Simulation summary

With r2SCAN+rVV10, we obtain for a neutral silver vacancy in rock salt silver fluoride (Fm-3m) (under silver-rich conditions) a defect formation energy of 0.87 eV. With the study of a defect (r2SCAN, against HSE06's band edges), we obtain for interstitial Mg in FeGeSi30 (P1) a defect's formation energy in mid-gap, under the growth that favours it of 1.16 eV and an interstitial's formation energy in mid-gap, from its element of 0.63 eV. Calculations on a (110) slab of CsCl-type NiGa (nonmagnetic calculation) with PBEsol yield a surface energy of 1.29 J/m2. Calculations on a neutral bismuth vacancy in KAg2BiS3 (P-1) (under bismuth-rich conditions) with r2SCAN+rVV10 yield a defect formation energy of 2.56 eV.